At the LDA level, Sr₂HfPtO₆ in Fm3̄m (remark: doubtful) shows a me* of 0.46 m₀.
At the r²SCAN+D3(BJ) level, LaAsO₃ in R3m (remark: doubtful: it relaxed to a cell whose proportions differ from the given one's by over 8%) shows a me* of 1.03 m₀.
According to r²SCAN, Pb₃Cd₂S₃Te₂ in R3m has a me* of 0.21 m₀.
According to r²SCAN+D3(BJ), MoH3F3 in R3m has a me* of 2.89 m₀.
At the PBEsol level, Ca2NCl in R-3m (+3% shear strain between [1-100] and [11-20]) (remark: doubtful) shows a me* of 0.56 m₀.
At the r²SCAN level, Sr2LuBiO6 in C2/m (-1.6% biaxial strain in the (010) plane) shows a me* of 0.49 m₀.
According to r²SCAN, NaSbTe₂ in Amm2 (P1 atomic arrangement with 50% mixed pairs) has a me* of 0.16 m₀.
At the r²SCAN+D3(BJ) level, C₃H₅N₃O₈ in Cmc2₁ (-1.5% (001) biaxial strain) (remark: doubtful) shows a me* of 6.32 m₀.
According to HSE12s, C₁₆H₁₀HgN₄O₂ in P1̄ has a me* of 0.98 m₀.
At the PBEsol level, LuTaO4 in I41/a (at 20 GPa) shows a me* of 1.99 m₀.
At the PBEsol level, SrCaMgPAs in Cmc21 (+3.6% biaxial strain in the (100) plane, other dimensions held) shows a me* of 0.36 m₀.
According to HSE06, rhombohedral In₂O₃ (-4.5% strain along the [11̄00] axis, no transverse cell relaxation) has a me* of 0.22 m₀. In experiments on unstrained In2O3 (cubic, Ia-3), the electron mass is 0.3 m_e.
At the r²SCAN level, ZnBH5 in C2/c shows a me* of 0.51 m₀.
At the r²SCAN+D3(BJ) level, C4H9PO4S in Pc (+3% uniaxial strain along [001]) (remark: doubtful) shows a me* of 3.86 m₀.
According to PBEsol, 2H-ZnSe (under uniaxial strain of -0.75% in the [11̄00] direction) has a me* of 0.10 m₀. In the lab, unstrained ZnSe (phase not stated) shows an electron mass of 0.16 m_e (4.2 K, photoluminescence).
According to rev-vdW-DF2, N in P6₃/mmc (-2% (0001) biaxial strain) has a me* of 1.73 m₀.
According to rVV10, C₁₀H₁₆N₂S₂ in P1̄ (at 1 gigapascals) (remark: doubtful) has a me* of 2.43 m₀.
At the r²SCAN level, HgB2GeO6 in R-3 (-2.25% biaxial strain in the (11-20) plane, other dimensions held) shows a me* of 0.50 m₀.
According to MGGAC, LiNbO3-type MgTiO₃ in R3c (remark: doubtful) has a me* of 1.88 m₀.
At the r²SCAN+D4 level, Cd3Be5S4Se4 in P3m1 (at 4 GPa) shows a me* of 0.32 m₀.
At the GLLB-SC level, SrO₂ in C2/c (applied [010]–[001] shear of +2.25%) (remark: doubtful: the differences between the cells may be largely numerical noise or rounding) shows a me* of 1.36 m₀.
According to r²SCAN+D3(BJ), C14H4Br6N4 in P-1 (remark: doubtful) has a me* of 4.74 m₀.
According to PBEsol+D3(BJ), SO₂ in Aea2 (at 1.5 gigapascals) has a me* of 2.38 m₀.
According to r²SCAN+D4, C₂HCl₅ in Pnma (+2.4% strain along the [001] axis, no transverse cell relaxation) has a me* of 1.73 m₀.